Simulation summary

- 2H-barium nickel trioxide(11-20) surface (space group P6<sub>3</sub>/mmc, hexagonal), t<sub>film</sub> = 8.4 Å: HSE E<sub>vac</sub> − E<sub>CBM</sub> 3.64 eV
- RbMoTeO<sub>6</sub>(11-20) surface (space group P312, trigonal), t<sub>film</sub> = 10.7 Å: GGA-PBEsol E<sub>vac</sub> − E<sub>CBM</sub> 4.84 eV
- AgGaSTe(010) surface (space group Cc, monoclinic), t<sub>film</sub> = 12.7 Å: HSE E<sub>vac</sub> − E<sub>CBM</sub> 3.81 eV
- RbZnP (rubidium zinc phosphide) (space group P-6m2, hexagonal), (11-20)-oriented surface, t<sub>film</sub> = 6.1 Å: SG4 E<sub>vac</sub> − E<sub>CBM</sub> 2.25 eV
- ordered Ge<sub>0.2</sub>Si<sub>0.8</sub>(101) surface (space group I4<sub>1</sub>/amd, tetragonal), H-terminated 11.5 Å slab: MS-B86bl E<sub>vac</sub> − E<sub>CBM</sub> 3.43 eV
- Pb<sub>3</sub>Sn<sub>2</sub>SeTe<sub>4</sub>(100) surface (space group Imm2, orthorhombic), t<sub>film</sub> = 8.9 Å: HISS E<sub>vac</sub> − E<sub>CBM</sub> 3.79 eV
- CsCaBr<sub>3</sub> (caesium calcium bromide) (space group Cmcm, orthorhombic), (100)-oriented surface, t<sub>film</sub> = 4.3 Å: vdW-DF3-opt1 E<sub>vac</sub> − E<sub>CBM</sub> 2.85 eV
- ordered Cs<sub>0.2</sub>Rb<sub>0.8</sub>Br(100) surface (space group Immm, orthorhombic), t<sub>film</sub> = 9.8 Å: GGA-PBEsol E<sub>vac</sub> − E<sub>CBM</sub> 1.63 eV
- MgCuAs (space group P3m1), (11-20) surface, 6.2 Å film: GGA-PBEsol E<sub>vac</sub> − E<sub>CBM</sub> 4.61 eV
- ferruccite (sodium fluoborate), (100)-oriented surface, t<sub>film</sub> = 6.8 Å: r2SCAN+D4 E<sub>vac</sub> − E<sub>CBM</sub> 0.94 eV
- baddeleyite (zirconium oxide), (001)-oriented surface, t<sub>film</sub> = 5.2 Å: HSE06@PBE E<sub>vac</sub> − E<sub>CBM</sub> 2.45 eV; vs experiment: ZrO2 (phase not stated): electron affinity = 2.5 eV
- InGa<sub>4</sub>AsSb<sub>4</sub>(11-20) surface (space group R3m, rhombohedral), t<sub>film</sub> = 4.3 Å: BEEF-vdW E<sub>vac</sub> − E<sub>CBM</sub> 4.03 eV
- NbS<sub>2</sub>F<sub>2</sub> (space group P-1, triclinic), nanosheet, 2-layer slab: r2SCAN+D3(BJ) E<sub>vac</sub> − E<sub>CBM</sub> 3.81 eV
- IrInO<sub>4</sub> (iridium indium oxide) (space group I4<sub>1</sub>md, tetragonal), (110)-oriented surface, t<sub>film</sub> = 9.3 Å: GGA-PBEsol E<sub>vac</sub> − E<sub>CBM</sub> 6.16 eV
- Al<sub>2</sub>BPAs<sub>2</sub>(11-20) surface (space group P3m1, trigonal), t<sub>film</sub> = 7.5 Å: vdW-DF E<sub>vac</sub> − E<sub>CBM</sub> 4.25 eV
- Na<sub>2</sub>Li<sub>2</sub>SrP<sub>2</sub> (sodium lithium strontium phosphide) (space group R-3m, rhombohedral), (11-20)-oriented surface, t<sub>film</sub> = 8.8 Å: GGA-PBEsol E<sub>vac</sub> − E<sub>CBM</sub> 2.57 eV
- MgZnTe2, (110) film, about 11 Å thick, with Se for the outermost Te: GGA-PBEsol E<sub>vac</sub> − E<sub>CBM</sub> 3.83 eV
- SnPtO4 (space group C2/m), sheet, 1 layer: sX-LDA E<sub>vac</sub> − E<sub>CBM</sub> 5.54 eV
- InAl<sub>4</sub>AsSb<sub>4</sub>(11-20) surface (space group R3m, rhombohedral), t<sub>film</sub> = 8.7 Å: MS1 E<sub>vac</sub> − E<sub>CBM</sub> 4.00 eV
- ordered Ga<sub>0.2</sub>Al<sub>0.8</sub>N(100) surface (space group I-4, tetragonal), t<sub>film</sub> = 13.9 Å: PBEsol+D3(BJ) E<sub>vac</sub> − E<sub>CBM</sub> 4.90 eV
- LiSnBr3 (space group Cmc21), sheet, 2 layers: HSE E<sub>vac</sub> − E<sub>CBM</sub> 3.28 eV
- GaAl<sub>3</sub>N<sub>3</sub>As(11-20) surface (space group P3m1, trigonal), t<sub>film</sub> = 6.5 Å: v2-sregTM E<sub>vac</sub> − E<sub>CBM</sub> 3.77 eV
- CdZn4Te5 (space group I-4), (100) surface, 4.9 Å film: r²SCAN E<sub>vac</sub> − E<sub>CBM</sub> 3.37 eV
- Mg3MoN4 (space group C2/m), (001) surface, 12.1 Å film: TASK E<sub>vac</sub> − E<sub>CBM</sub> 1.19 eV